Simulation summary

beta-silicon carbide, diffusion of interstitial hydrogen, path: the lowest for long-range travel, charge +1 | DFT (PBEsol) (remark: not checked against measurements) | lowest principal component of the activation elastic dipole tensor, transition state minus the orientation average of the ground state (positive if the crystal expands) -5.9 eV | ΔP2 (ΔP1 ≤ ΔP2 ≤ ΔP3), principal values of the saddle-point elastic dipole minus the orientation-averaged ground-state dipole, positive = expansive 1.5 eV | highest principal value of the activation elastic dipole tensor (saddle point minus orientation-averaged ground state, positive for expansion) 1.7 eV
diamond cubic Si (Fd-3m), interstitial Nb, charge +2, spin 3/2, about Td symmetry, nucleus: Nb with 10 Si at 2.49 to 2.79 Å, part of the defect and with the most spin | HSE06 hybrid DFT (remark: transition-metal guests' couplings missed their lab check; sensitive to the k-mesh; much of the isotropic part may be the PAW potential's error; the PAW potential put a test molecule's isotropic part far off; the orbital term is left out, and may be large) | smallest-magnitude principal value of the ⁹³Nb hyperfine tensor -74.4 MHz | ⁹³Nb HFC principal value (middle in magnitude) -74.4 MHz | largest-magnitude principal value of the ⁹³Nb hyperfine tensor -74.4 MHz | core-polarisation contribution to A_iso(⁹³Nb) -19.1 MHz
unimolecular decomposition of MnI₂(g) to MnI(g) and I(g) | B2GP-PLYP-D3(BJ)//ωB97X-D3(BJ) (remark: not checked against measurements) | bond dissociation energy at 0 K 3.25 eV
gaseous SI, name: sulfur monoiodide | ωB97X-D3(BJ) | R_S–I 2.288 Å
an isolated pair of neutral As and La atoms, lowest electronic state found, relative to the separate atoms | scalar-relativistic ωB97M-V (remark: not checked against measurements) | interatomic potential at 1.3 Å 65.77 eV | interatomic potential at 1.4 Å 43.91 eV | interatomic potential at 1.5 Å 28.60 eV | interatomic potential at 1.6 Å 17.83 eV | interatomic potential at 1.8 Å 5.463 eV | interatomic potential at 2 Å -0.180 eV
formation of HI* and Al* from AlI* and H* on Cu(111) | rev-vdW-DF2 (remark: this method puts whole depositions too far uphill) | reaction energy for separately adsorbed reactants and products 1.81 eV
one Ni atom on a free-standing pristine MoTe₂ monolayer with the trigonal prismatic 1H structure, relaxed adsorbed position, 63 atoms per periodic cell of the sheet | r²SCAN+rVV10 | E_HOMO vs. vacuum level on the side with the atom -5.00 eV | LUMO energy relative to the vacuum level on the atom's side -4.01 eV
clean GaP(110) surface, reaction AsH3(g) → AsH2* + H* (dissociative adsorption; AsH2 goes to the Ga atom and H to the P atom) at two bonded surface atoms (bare Ga and bare P), periodic cell with a 1.25 nm² cross section | r²SCAN+rVV10 (remark: this method missed its lab check on barriers) | energy barrier relative to the adsorbed reactants 1.08 eV | transition-state energy relative to the separated reactants 0.36 eV | activation energy of the backward reaction 1.39 eV
hydroxylated α-Al₂O₃(0001) surface with 15.3 bridging OH groups per nm², surface O atom (bonded to H and Al, and to B of the adsorbate; donating 2 H bonds to O; 0.5 Å above the adsorbate-free surface's top heavy atom) beside intact adsorbed BCl3, 0.73 nm⁻² coverage | r²SCAN ΔSCF on r²SCAN+rVV10 geometries (remark: its lab check passed, but had no case like this; a bond of the surface opens) | O 1s core ionization energy (relative to the vacuum level of the surface with no adsorbate, calibrated using one experimental peak) 537.00 eV | XPS chemical shift of O 1s from the substrate component 2.76 eV | initial-state contribution to the substrate-referenced oxygen 1s binding-energy shift 2.29 eV | final-state contribution to the O 1s core-level shift relative to the substrate peak 0.47 eV
quartz (silica) (P3₂21), gold interstitial, lowest-energy structure on the migration pathway | HSE06 hybrid DFT (remark: a rival form or path lies close; not checked against measurements) | lowest principal value of the defect elastic dipole, q = +1, Fermi energy at the valence-band maximum (expansion positive) 2.8 eV | intermediate principal component of the defect elastic dipole in charge state +1, Fermi energy at the valence-band maximum, positive for a defect that expands the host 3.5 eV | highest principal component of the elastic dipole tensor, P_max (charge state +1, Fermi level at the valence band maximum, positive for expansion of the host) 6.6 eV
monoclinic arsenic triselenide, selenium-site boron, Wyckoff site 4e with 2 As neighbors at an average distance of 2.41 Å, chemical potentials set to those of the pure elements | HSE06 hybrid DFT (remark: a lower state may be missing; not checked against measurements) | defect formation enthalpy with the Fermi energy at midgap 1.59 eV | favored charge state for the Fermi level at the gap center -1 e | E_form at the VBM (q = +1) 0.88 eV | E_form at the VBM (q = -1) 2.62 eV
the gas-phase dissociative electron attachment e⁻ + GeCl(NH2) → Ge(NH2)⁻ + Cl | B2GP-PLYP-D3(BJ)//ωB97X-D3(BJ) (remark: not checked against measurements) | thermochemical threshold at 0 K 3.99 eV
InGaZnO₄ (amorphous), In atom (neighbours O at 2.07, 2.09, 2.11, 2.12 and 2.30 Å; nearest metal Zn at 3.02 Å; 5.78 Å from the defect) at an O vacancy holding one H (charge 0; as H on metal; the missing O was bonded to 1 Ga and 2 Zn; nearest metals Zn at 1.9 Å, Ga at 1.9 Å, Zn at 2.2 Å, Ga at 2.8 Å and Zn at 2.9 Å) | HSE06 on r²SCAN geometries (remark: not checked against measurements; a learned potential made the glass; the structure isn't a minimum in HSE06; this method's Ga and In couplings were 30 to 70% too small in two measured radicals; the isotropic part lacks core polarization; this form is never the stable one in HSE06) | ¹¹⁵In Fermi contact hyperfine coupling 29.7 MHz | principal ¹¹⁵In hyperfine coupling constant of least magnitude 26.2 MHz | ¹¹⁵In A-tensor principal value (middle by absolute value) 26.5 MHz | ¹¹⁵In A-tensor principal value (largest by absolute value) 36.4 MHz
reaction 2/3 AlH3(N(CH3)3)(g) + 1/2 [NiCl2]2(g) → Ni(s) + 2/3 AlCl3(g) + 2/3 N(CH3)3(g) + H2(g) | ωB97M-V with measured sublimation enthalpies (remark: this method missed its lab check) | enthalpy of reaction at 298 K -2.57 eV
amorphous In-Ga-Zn-O (In:Ga:Zn = 1:3:6), O atom (bonded to 4 Zn; 3.27 Å from the defect) at interstitial H (charge +1; as a hydroxyl; nearest metals Zn at 2.4 Å, Zn at 2.5 Å, Zn at 2.7 Å, Ga at 2.9 Å and In at 2.9 Å) | r2SCAN meta-GGA (remark: not checked against measurements; a learned potential made the glass; without the cell's charged background, about 0.2 eV higher per unit of positive charge; with the core hole its sign may differ) | initial-state contribution to the O 1s binding energy shift from the average over O atoms in the defect-free film 0.26 eV | initial-state contribution to the O 1s binding energy shift, referenced to the same atom with no defect present 0.10 eV
amorphous In-Ga-Zn-O (In:Ga:Zn = 3:1:2), O atom (bonded to 1 In and 4 Zn at 2.04 to 2.45 Å), undefected host, quenched structure no. 4 | r2SCAN meta-GGA (remark: such values missed their lab check; a learned potential made the glass) | ¹⁷O NMR quadrupolar coupling parameter C_Q -1.71 MHz | electric field gradient asymmetry parameter 0.66
Ir_6 on a bare (110)-oriented rutile TiO₂ substrate, lowest-energy isomer identified, without surface reaction | rev-vdW-DF2 (remark: the same calculation in r2SCAN+rVV10 missed its lab check; depends on the slab's thickness) | island binding energy per atom with respect to well-separated adatoms (> 0 if bound) 2.51 eV | ΔE for detaching one adatom to infinite separation on the surface 3.08 eV | E_f/atom, referenced to the bulk metal 2.38 eV | per-atom atomisation energy of the adsorbed cluster into gas-phase atoms, leaving the clean slab 5.33 eV | ΔE of fission into supported clusters of size 4 and 2 3.47 eV | ΔE of fission into supported clusters of size 3 and 3 4.33 eV
gaseous WOCl2 | r²SCAN-D4//ωB97X-D3(BJ) (remark: the singlet is spin-contaminated, so the true gap may be twice this; strong spin-orbit coupling is left out) | energy of the singlet state with respect to the triplet state 11.4 kJ/mol
unsupported 6-cation-layer Hf₀.₅Zr₀.₅O₂ (001) slab cleaved from the monoclinic P21/c phase, Hf and Zr occupying alternate planes, 2×1 surface unit cell, adsorbate-free | one-shot HSE06 on r²SCAN+rVV10 orbitals and geometries (remark: not checked against measurements; the k-mesh can miss a band edge) | EA (bulk band edge, higher-vacuum-level surface) 3.50 eV | χ (bulk CBM, lower-E_vac side) 3.02 eV
clean Si0.75Ge0.25(001)-2×1, strained to the lattice of Si (−1.0%), reaction GeH4(g) → GeH3* + H* (dissociative adsorption; GeH3 goes to the Ge atom and H to the Si atom) at the two atoms of one dimer (bare Si and bare Ge), 2.36 nm² cell | HSE06-D3(BJ)//r²SCAN+rVV10 (remark: not checked against measurements; one random arrangement of the alloy; other bonds change too; the product isn't quite the equation's) | energy of reaction, from isolated reactants to product -2.22 eV
one Ca atom on free-standing monolayer h-BN with a 21.8° tilt boundary of pentagons and heptagons, with B-B bonds, at the transition state for passing through | r²SCAN+rVV10 | height above the mid-plane of the sheet 0.12 Å | electrons lost by Ca according to Bader charge analysis 1.43 e | site-projected moment of Ca (Hirshfeld scheme) 0.12 μB | spin moment of the whole cell (N↑ − N↓) 0 μB | r_min(Ca–N) 2.07 Å | r_min(Ca–B) 2.26 Å
fluorite-type CoSi2 (Fm-3m), As migration by the vacancy mechanism, path: the lowest for long-range travel, on Si's site, paired with a vacancy of Si | RPBE (remark: a rival form or path lies close; not checked against measurements) | migration volume ΔVm = ∂Em/∂P 3.0 Å^3 | strain derivative of the migration barrier for biaxial strain in the (001) plane (tensile positive), minimum over orientations -150 meV/% | highest slope of migration energy vs. tensile biaxial strain in the (001) plane among hop orientations 40 meV/% | min. dE_m/dε over orientations (uniaxial stress ∥ [100], tensile ε > 0) -46 meV/% | max. dE_m/dε over orientations (uniaxial stress ∥ [100], tensile ε > 0) 71 meV/%
the reaction cyclo[CH2CH2CH2CH2CH2]* → cyclo[CH2CH2CH2CH2CH]* + H* on Si-terminated C54-TiSi2(111) | harmonic transition-state theory on RPBE//rev-vdW-DF2 | log10 of the site-normalized backward rate constant in s⁻¹ at unit coverages, 300 °C 1.1 | log₁₀ of the surface reaction probability per collision from the gas phase at 300 °C -20.7
fluorinated wz-ZnO(10-10), 11.9 F nm⁻², top Zn atom (originally bonded to 4 F and 1 O) carrying 1 H (the surface has 1 F fewer), lateral cell area of 1.34 nm² | r²SCAN+rVV10 (remark: a state may be metastable; the surface is metastable, as it has a lower form) | Bader charge on Zn 1.32 e | outward displacement of the Zn atom 0.09 Å | shortest zinc–surface bond length 1.93 Å | number of remaining Zn–surface bonds 3
gas-phase dissociative electron attachment e⁻ + Te(OH)(OEt) → Te(OH) + OEt⁻ | CCSD(T)//ωB97X-D3(BJ) (remark: not checked against measurements) | thermochemical threshold at 0 K 0.80 eV
gas-phase dissociative electron attachment e⁻ + AlF3(NCMe) → AlF3⁻ + MeCN, NCMe: acetonitrile | CCSD(T)//ωB97X-D3(BJ) (remark: not checked against measurements) | thermochemical threshold at 0 K 0.41 eV
appearance of Cl⁺ from gaseous GeCl₂(OH₂) under electron impact (co-products: GeCl(OH₂) + 2 e⁻) | ωB97M-V//ωB97X-D3(BJ) (remark: not checked against measurements) | thermochemical threshold at 0 K 17.19 eV
one Sb atom replacing one Al atom 2.3 Å under the Al-terminated (001) face of theta-phase CuAl₂ | BEEF-vdW on rescaled rev-vdW-DF2 geometries (remark: the same calculation in rev-vdW-DF2 missed its lab check on pure metals) | ΔE_sub (Sb from SbH₃(g) − 3/2 H₂(g), Al to Al(s)) -0.33 eV | energy of the impurity at this site relative to the same kind of site 4.7 Å deep (negative means more stable here) 0.05 eV
gaseous In(O2CH)3⁺, doublet, rearranged, cation of: tris(formato)indium | ωB97X-D3(BJ) | shortest d(In–O) 2.128 Å
gaseous GeHMe2Cl, name: chlorodimethylgermane | ωB97X-D3(BJ) | distance from the germanium centre to a ligand hydrogen atom 1.536 Å | distance from the germanium centre to a ligand carbon atom 1.940 Å | R_Ge–Cl 2.169 Å | C–Ge–C valence angle 113 ° | smallest C–Ge–Cl bond angle 106 ° | widest C–Ge–Cl angle 107 °
dissociative electron attachment to gas-phase Si(CF₃)Cl₃ yielding Si(CF₃)Cl₂⁻ + Cl | ωB97M-V//ωB97X-D3(BJ) (remark: not checked against measurements) | thermochemical threshold at 0 K 1.65 eV
clean RuAl(110), surface Ru atom (bonded to H, 6 Al and 4 Ru; level with the adsorbate-free surface's top heavy atom; one of 2 alike) beside reacted AsH3 (split into AsH (on Al and Ru) and 2 × H (on Ru)), 1.00 nm⁻² coverage | RPBE ΔSCF on r²SCAN+rVV10 geometries (remark: its lab check passed, but had no case like this; its calibration, in a metal, may not carry over; other products may be lower) | binding energy of the Ru 3d5/2 photoemission line (zero at the Fermi level, calibrated using one measured line) 278.68 eV